DFT results

Formula; System; Method; Remark; Energy relative to the preferred form with site symmetry m [eV]; Mean nearest-neighbor distance of Mn [Å]; Shortest nearest-neighbor distance of Mn [Å]; Longest nearest-neighbor distance of Mn [Å]; Displacement of Mn from the lattice site [Å]; Magnetic moment per dopant [μB]
3C-SiC (F-43m) with Mn on 3.12% of the C sites (1.5×10²¹ cm⁻³); periodic array of neutral dopants, at the undoped r2SCAN lattice, lowest competing form, site symmetry 3m; r²SCAN; not checked against measurements; 0.14; 2.276; 2.107; 2.782; 1.14; 1.12